| compound | symmetry | method | formation energy from the elements [eV atom⁻¹] | experiment |
|---|---|---|---|---|
| RbOs2O6 | Fd-3m | DFT-PBE | -1.23 | - |
| YbAs | Fm-3m | DFT-HSE06 | -1.07 | formation enthalpy = -61.8 kcal/mol (NaCl structure) |